Simulation summary

r2SCAN run on amorphous InGaZnO4, O atom (bonded to 1 In, 1 Ga and 2 Zn; 3.17 Å from the defect) at interstitial H (charge -1; as H on metal; nearest metals Zn at 1.6 Å, In at 2.1 Å, Zn at 2.8 Å, In at 3.0 Å and Ga at 3.3 Å) (remark: not checked against measurements; a learned potential made the glass; usually not the lowest form at this charge; without the cell's charged background, about 0.2 eV higher per unit of positive charge; with the core hole its sign may differ) finished: initial-state O 1s binding-energy shift (relative to its element's mean in the defect-free film) = 0.45 eV, initial-state O 1s binding-energy shift (relative to the same atom without the defect) = 0.09 eV